{"compound": "Nd4OsIn", "space_group": "F-43m", "method": "r2SCAN meta-GGA", "bulk modulus K [GPa]": 61}
{"compound": "Y11Pd4Al9", "space_group": "Cmmm", "method": "r2SCAN meta-GGA", "bulk modulus K [GPa]": 74}